| crystal | space group | case | method | remark | result | experiment |
|---|---|---|---|---|---|---|
| BiNaK2F6 | P4/mmm, No. 123 | under an applied pressure of 1.5 GPa | HSE06@PBE | - | calculated direct band gap 4.436 eV | - |
| rock-salt lead(II) telluride | - | - | GW (G₀W₀@PBE) | - | calculated direct band gap 1.028 eV | smallest direct gap 0.32 eV (rocksalt, 300 K, direct) |
| LiNaCl2 | P4/mmm, No. 123 | -3% isotropic strain within the (001) plane | PBEsol | - | calculated band gap E_g 5.39 eV | - |
| ZrTaC2 | P4/mmm | -0.8% biaxial strain in the (001) plane | PBE | - | volume 11.9 A^3/atom | - |
| Ta2FeCa3O9 | C2, No. 5 | - | r²SCAN | - | largest atomic spin magnetic moment 3.630 μ_B | - |
| Sc2Zr2O7 | Fd-3m | - | r2SCAN+D3(BJ) | - | E_form -3.58 eV atom⁻¹ | - |
| MnCsH3 | Pm-3m, No. 221 | - | SevenNet-0 (machine-learned potential) | - | volume 13.6 A^3/atom | - |
| In3GaSb4 | P-43m | - | MACE-MPA-0 (machine-learned potential) | - | lowest ω_opt(Γ) (< 0 if imaginary) 44.02 cm-1 | - |
| H2HgSiO4 | Pmc2_1, No. 26 | - | PBEsol | - | m_e* 0.31 mₑ | - |
| Ti6ZrN7 | C2/m, No. 12 | -1.6% isotropic strain within the (001) plane | optB88-vdW | - | average DOS within approximately ±0.4 eV of the Fermi level 0.406 states/eV per atom | - |
| GeSi3C3Sn | P3m1, No. 156 | +0.5% [1-100] uniaxial strain | PBEsol | doubtful | shortest Ge nearest-neighbour distance 2.285 Å | - |
| K2NiF4-type ZrSr2O4 | - | -1.5% isotropic strain within the (001) plane | r²SCAN | - | hole eff. mass (directional harmonic avg.) 1.487 mₑ; E_strain 6.399 meV/atom; direction-averaged in-plane stress σ_ip (positive for tension) -4.347 GPa | - |